Simulation summary

| Formula | Space group | Case | Method | Substitution energy E<sub>sub</sub> [eV] |
|---|---|---|---|---|
| ZrPtSSe3 | - | Y substituting for Zr in a sheet, 1 in 6 | MACE-MPA-0+D3(BJ) (machine-learned potential) | -0.25 |
| Y2Rh5As2 | P4/mmm | Ni substituting for Rh (14-fold site), 1 in 20 | DFT (PBEsol) | 0.37 |